Within HSE12+SOC, the (110) face of Sr2In3Bi2 (C2/m) (9.5 Å film) is found to have a density of states within about 0.2 eV of the Fermi energy of 0.351 states/eV per atom.
FePd2Zn (P4/mmm) was studied in WC, where its density of states within about 0.2 eV of the Fermi energy equals 0.495 states/eV per atom, its Fermi-surface average of v_F equals 5.026 10⁵ m/s, its spin polarisation of the electronic states near the Fermi level equals -52.34 % and its maximum atom-resolved spin moment equals 3.075 Bohr magnetons.
Within LDA, the (110) face of NiCuTe (F-43m) (8.2 Å film) is found to have a density of states within about 0.2 eV of the Fermi energy of 0.535 states/eV per atom.
Within HSE, the (110) face of HfZrMoZn (P4mm) (7.1 Å film) (remark: doubtful) is found to have a density of states within about 0.2 eV of the Fermi energy of 0.794 states/eV per atom.
Within HSE12s, TaAu (P4/mmm) is found to have a density of states within about 0.2 eV of the Fermi energy of 0.529 states/eV per atom and a Fermi-surface average of v_F of 7.512 10⁵ m/s.
Within HISS, ordered Hf0.5Zr0.5Ga (I4_1md) is found to have a density of states within about 0.2 eV of the Fermi energy of 0.338 states/eV per atom.
The (110) surface of Heusler TiPd2Sn (Fm-3m) (6.8 Å film) was studied in GGA-PBEsol, where its density of states within about 0.2 eV of the Fermi energy equals 0.981 states/eV per atom.
The (11-20) face of ZrPtGe (P6_3mc) (8.6 Å film) was studied in GGA-PBEsol, where its density of states within about 0.2 eV of the Fermi energy equals 0.517 states/eV per atom.
Within GGA-PBEsol, a (101) film of TiBi2 (about 9 Å thick, with Pb for the outermost Bi) is found to have a density of states within about 0.2 eV of the Fermi energy of 0.856 states/eV per atom.
The (100) face of Au3Ag4 (C2/m) (12.3 Å film) was studied in HISS (remark: doubtful), where its density of states within about 0.2 eV of the Fermi energy equals 0.226 states/eV per atom.
The (110) surface of MgLaYAg (P4mm) (7.9 Å film) was studied in GGA-PBEsol, where its density of states within about 0.2 eV of the Fermi energy equals 1.209 states/eV per atom.
Within r²SCAN, a (11-20) film of La4N2O (about 9 Å thick (on the ordered crystal's own axes), with Gd for the outermost La) (remark: doubtful: the cell isn't fully relaxed) is found to have a density of states within about 0.2 eV of the Fermi energy of 0.331 states/eV per atom, a spin polarisation of the electronic states near the Fermi level of 12.59 % and a maximum atom-resolved spin moment of 6.979 Bohr magnetons.
Within HSE, a film, in (101) orientation, of platinum silicide (about 8 Å thick, with Co for the outermost Pt) is found to have a density of states within about 0.2 eV of the Fermi energy of 0.338 states/eV per atom.
Within GGA-PBEsol, the (10-10) face of YAuSi (P-62m) (6.0 Å film) is found to have a density of states within about 0.2 eV of the Fermi energy of 0.612 states/eV per atom.
Within HSE, the (11-20) surface of Zr2TaSiC4 (P3m1) (5.1 Å film) is found to have a density of states within about 0.2 eV of the Fermi energy of 0.228 states/eV per atom.
Within HSE, a (110) film of CaLaS2 (about 12 Å thick ({100} on the underlying cubic axes), with Mg for the outermost Ca) is found to have a density of states within about 0.2 eV of the Fermi energy of 0.333 states/eV per atom.
Within BEEF-vdW, Co4ZnAl5 (P4/mmm) is found to have a density of states within about 0.2 eV of the Fermi energy of 0.518 states/eV per atom.
Within r²SCAN, the (11-20) surface of Au2Cu2Sn3Bi (P3m1) (4.3 Å film) (remark: doubtful) is found to have a density of states within about 0.2 eV of the Fermi energy of 0.401 states/eV per atom.
Within HISS, a film, in (0001) orientation, of Ru2Co5 (about 14 Å thick ({111} on the underlying cubic axes)) is found to have a density of states within about 0.2 eV of the Fermi energy of 0.272 states/eV per atom, a spin polarisation of the electronic states near the Fermi level of -4.01 % and a maximum atom-resolved spin moment of 2.236 Bohr magnetons.
PtNi8 (I4/mmm) was studied in r²SCAN, where its density of states within about 0.2 eV of the Fermi energy equals 1.240 states/eV per atom, its spin polarisation of the electronic states near the Fermi level equals -77.07 %, its G_Hill equals 101.9 GPa, its modulus of elasticity (Hill average) equals 265.2 GPa, its C11 equals 381.1 GPa and its C12 equals 108.0 GPa.
Y2Hf2N3 (C2/m) was studied in LDA, where its density of states within about 0.2 eV of the Fermi energy equals 0.331 states/eV per atom.
Within HSE, the (0001) face of CrRh2 (P6_3/mmc) (6.4 Å film) is found to have a density of states within about 0.2 eV of the Fermi energy of 0.519 states/eV per atom.
The (001) face of TaV2N (C2/m) (11.3 Å film) was studied in LDA, where its density of states within about 0.2 eV of the Fermi energy equals 0.929 states/eV per atom, its spin polarisation of the electronic states near the Fermi level equals -14.87 % and its maximum atom-resolved spin moment equals 0.658 Bohr magnetons.
A film, in (010) orientation, of LaYIrGa (about 10 Å thick (on the ordered crystal's own axes), with Al for the outermost Ga) was studied in vdW-DF-C09, where its density of states within about 0.2 eV of the Fermi energy equals 0.822 states/eV per atom.